{"compound": "orthorhombic CoReTb", "space_group": "No. 74", "method": "r2SCAN, at 300 K with vibrations", "V(300 K) from r2SCAN with phonon contributions [Å^3/atom]": 17.41}
{"compound": "perovskite H3LiNi", "system": "spin-orbit: if heavy", "method": "r2SCAN with the coupling to phonons", "r2SCAN electronic specific heat coefficient γ, including any spin-orbit correction [mJ/(mol K²)]": 2.07}
{"compound": "tetragonal BeGa2O4", "space_group": "No. 122", "system": "temperature: 300", "method": "r²SCAN", "κL along the highest-κ direction at 300 K (r2SCAN, BTE) [W m-1 K-1]": 25.59, "r2SCAN-BTE orientationally averaged lattice thermal conductivity at 300 K in the isotopically pure limit [W m-1 K-1]": 24.96, "four-phonon (4ph) share of scattering among the phonons responsible for heat transport at 300 K from the Peierls–Boltzmann equation in r2SCAN [%]": 3.2, "cutoff MFP giving half of the total lattice thermal conductivity at 300 K by the BTE with the r2SCAN meta-GGA [nm]": 91.5, "lattice thermal conductivity along the a axis at 300 K from the Boltzmann transport equation with r2SCAN [W m-1 K-1]": 23.98, "phonon thermal conductivity along b at 300 K from r²SCAN Boltzmann transport calculations [W m-1 K-1]": 23.98}
{"compound": "CaCoN", "space_group": "P42/mmc", "system": "temperature: 300", "method": "HSE", "remark": "without scattering by spins, k-mesh untested", "phonon thermal conductivity in the direction of highest conductivity at 300 K from HSE06 Boltzmann transport calculations [W m-1 K-1]": 25.91, "κL,avg (300 K, isotopically pure, BTE, HSE06) [W m-1 K-1]": 20.08, "lattice thermal conductivity κa at 300 K (Boltzmann transport, HSE06 hybrid functional) [W m-1 K-1]": 25.91, "phononic thermal conductivity κph parallel to the crystallographic b axis at 300 K from the BTE at the HSE06 level [W m-1 K-1]": 25.91, "c-axis lattice thermal conductivity at 300 K from the Boltzmann transport equation with HSE06 [W m-1 K-1]": 7.54}
{"compound": "K2In2BiSb", "space_group": "P4/nmm", "method": "r2SCAN+rVV10", "atomic volume [Å^3/atom]": 36.4}
{"compound": "monoclinic Al2As3Tl", "space_group": "No. 9", "method": "r2SCAN+rVV10", "modulus of elasticity in shear [GPa]": 36, "Young's modulus [GPa]": 92}
{"compound": "(001)-oriented orthorhombic GeIrSe surface", "space_group": "No. 61", "method": "r2SCAN+rVV10", "ionisation energy [eV]": 5.66}
{"compound": "orthorhombic B2TaW", "space_group": "No. 26", "method": "r²SCAN", "E_form [eV per atom]": -0.63}
{"compound": "orthorhombic B4Ir2Rh3Sr2", "space_group": "No. 70", "method": "r²SCAN", "B0 [GPa]": 174}
{"compound": "orthorhombic AlBeCrSe4", "space_group": "No. 74", "method": "HSE", "calculated E_gap [eV]": 1.69}
{"compound": "Ti3W", "space_group": "Fm-3m", "system": "(310) surface", "method": "r²SCAN", "workfunction [eV]": 3.59}
{"compound": "monoclinic Ba3P2S8 (barium orthothiophosphate)", "space_group": "No. 14", "method": "r2SCAN+rVV10", "calculated E_gap [eV]": 2.52}
{"compound": "TaIr3H", "space_group": "Pm-3m", "method": "SCAN", "atomic volume [Å^3/atom]": 12.1}
{"compound": "tetragonal Cu3NiO6Pd2", "space_group": "No. 98", "method": "r²SCAN", "density [g/cc]": 6.96, "decomposition energy (negative if stable) [meV/atom]": 21, "cohesive energy (E_coh) [eV per atom]": 4.24}
{"compound": "(100)-oriented monoclinic Bi4InS7 surface", "space_group": "No. 8", "method": "r2SCAN+rVV10", "E_surf [J m⁻²]": 0.33}
{"compound": "orthorhombic KO10Ti2TlV2", "space_group": "No. 33", "method": "r2SCAN+U", "atomic volume [Å^3/atom]": 15.1}